Task: estimate the HSE06 result for the (010) facet of monoclinic C2N2Ti3V [Cm, #8] (d_slab = 4.5 Å).
Answer: work function φ 3.7 eV

Task: estimate the r²SCAN+D3(BJ)-ATM result for the (11-20) facet of hexagonal Na2Se4TaV [P-6m2, #187] (d_slab = 3.5 Å).
Answer: work function φ 4.2 eV

Task: estimate the BLYP result for the (110) surface of Nb5S2 [I4/mmm] (7.1 Å film).
Answer: work function φ 3.5 eV

Q: What does r²SCAN give for the (100) facet of orthorhombic Ge3Rh5 [Pbam, #55] (d_slab = 10.8 Å)?
A: The work function φ is 4.5 eV.

Task: estimate the r²SCAN result for the (010) facet of orthorhombic AlAuCaSr [Amm2, #38] (d_slab = 8.7 Å).
Answer: work function φ 2.9 eV

Task: estimate the r²SCAN+D3(BJ)-ATM result for the (10-11) facet of rhombohedral Au3In3Sb [R-3, #148] (d_slab = 13.2 Å).
Answer: work function φ 4.3 eV

Q: What does r²SCAN give for the (110) facet of tetragonal Ni5Sc4Sr [P4/mmm, #123] (d_slab = 6.8 Å)?
A: The work function φ is 3.2 eV.

Task: estimate the HSE06 result for the (100) facet of orthorhombic Al2La3Sn2 [Immm, #71] (d_slab = 11.0 Å).
Answer: work function φ 3.6 eV

Q: What does HSE06 give for the (110) surface of Nb5W4Mo [P4/mmm] (4.5 Å film)?
A: The work function φ is 4.5 eV.

Q: What does r²SCAN give for the (010) facet of orthorhombic cobalt phosphosulfide [Pmn2_1, #31] (d_slab = 13.1 Å)?
A: The work function φ is 5.2 eV.

Task: estimate the HSE06 result for the (100) facet of tetragonal Al2Cu5Ga [I4/mmm, #139] (d_slab = 10.5 Å).
Answer: work function φ 4.7 eV

Task: estimate the optPBE-vdW result for the (001) facet of orthorhombic Cr3V [Cmcm, #63] (d_slab = 4.0 Å).
Answer: work function φ 4.7 eV

Q: What does PBEsol give for the (110) facet of tetragonal Al4Ni2PtRu [P4mm, #99] (d_slab = 10.6 Å)?
A: The work function φ is 4.8 eV.

Q: What does r²SCAN give for the (11-20) facet of rhombohedral C2Nb2Ta [R-3m, #166] (d_slab = 6.3 Å)?
A: The work function φ is 3.4 eV.

Q: What does r²SCAN give for the (101) facet of tetragonal CaCu4Ni2 [I4/mmm, #139] (d_slab = 3.8 Å)?
A: The work function φ is 4.8 eV.

Task: estimate the PBEsol result for a film with its surfaces parallel to the (10-10) planes of C3HfZr2 (~11 Å slab cut parallel to the {211} planes of the cubic parent structure).
Answer: work function φ 3.6 eV

Task: estimate the PBEsol result for the (001) surface of Fe2PdNi6 [C2/m] (7.1 Å film).
Answer: work function φ 4.6 eV

Task: estimate the rVV10 result for a 2D slab of monoclinic MoSe4Ti [C2/m, #12] (2 layers thick).
Answer: work function φ 5.7 eV

Task: estimate the HSE06 result for the (10-10) facet of rhombohedral Rh4Sc2SnZn [R-3m, #166] (d_slab = 6.4 Å).
Answer: work function φ 3.9 eV

Task: estimate the PBEsol result for the (001) surface of Hf3CoGe2 [Pnma] (5.1 Å film).
Answer: work function φ 4.2 eV

Q: What does HSE03 give for the (110) facet of tetragonal MgS3Y2 [I4/mmm, #139] (d_slab = 10.7 Å)?
A: The work function φ is 2.3 eV.

Task: estimate the WC result for a film with its surfaces parallel to the (100) planes of Au3Mn (ca. 8 Å thick, outermost gold exchanged for silver).
Answer: work function φ 4.2 eV

Q: What does r²SCAN give for the (001) facet of orthorhombic GaNiYb [Pnma, #62] (d_slab = 7.3 Å)?
A: The work function φ is 2.7 eV.

Task: estimate the TASK result for the (110) surface of Nb2MoZn [P4/mmm] (11.5 Å film).
Answer: work function φ 4.3 eV

Q: What does HSE06 give for the (110) facet of tetragonal La5PtZn4 [P4/mmm, #123] (d_slab = 7.8 Å)?
A: The work function φ is 3.0 eV.

Q: What does PBEsol give for the (110) facet of tetragonal Al4HfIr5 [P4/mmm, #123] (d_slab = 8.4 Å)?
A: The work function φ is 4.9 eV.

Q: What does HSE06 give for the (001) surface of La3Co [Pnma] (13.0 Å film)?
A: The work function φ is 2.6 eV.

Q: What does PBEsol+SOC give for the (111) facet of fcc neptunium dihydride (d_slab = 5.9 Å) (remark: not the ground state)?
A: The work function φ is 3.3 eV.

Task: estimate the optB88-vdW result for the (110) facet of cubic AuGeZn [F-43m, #216] (d_slab = 6.4 Å).
Answer: work function φ 4.5 eV

Task: estimate the r²SCAN result for the (110) facet of cubic GaMn2Mo [Fm-3m, #225] (d_slab = 8.2 Å) (remark: doubtful).
Answer: work function φ 4.5 eV

Q: What does r²SCAN give for the (001) surface of Nb6Mo5Cu [Immm] (6.7 Å film)?
A: The work function φ is 4.9 eV.

Task: estimate the vdW-DF-C09 result for a sheet of NbBSe [R-3m] (1 layer).
Answer: work function φ 5.1 eV